crystal  system  theory  remark  initial-state In 1s core-level shift (CLS) from the mean In binding energy in the defect-free film [eV]  In 1s binding energy shift in the initial-state approximation, relative to the same atom without the defect [eV]
non-crystalline In–Ga–Zn oxide with [In]:[Ga]:[Zn] = 10:1:1  In atom (with a share of the trapped electrons; neighbours O at 2.04, 2.29, 2.41 and 2.55 Å; nearest metal In at 2.98 Å; 2.51 Å from the defect) at interstitial H (charge -1; as a hydroxyl; nearest metals In at 2.5 Å, In at 2.6 Å, In at 2.7 Å, In at 2.7 Å and In at 3.0 Å)  r2SCAN  not checked against measurements; a learned potential made the glass; it may ionize in a larger cell; metals trap two of the electrons, and in HSE06 such forms are almost never as stable as charge +1; includes a lasting rearrangement of the glass; without the cell's charged background, about 0.2 eV higher per unit of positive charge; with the core hole its sign may differ  0.51  0.30
non-crystalline In–Ga–Zn oxide with [In]:[Ga]:[Zn] = 2:1:3  In atom (bonded to 5 O; to 6 O without the defect; 2.53 Å from the defect) at an O vacancy holding one H (charge -1; as H on metal; the missing O was bonded to 3 In and 1 Zn; nearest metals In at 2.0 Å, Zn at 2.4 Å, In at 2.4 Å, In at 2.5 Å and Zn at 2.9 Å)  r2SCAN  not checked against measurements; a learned potential made the glass; metals trap two of the electrons, and in HSE06 such forms are almost never as stable as charge +1; includes a lasting rearrangement of the glass; without the cell's charged background, about 0.2 eV higher per unit of positive charge; with the core hole its sign may differ  0.33  0.04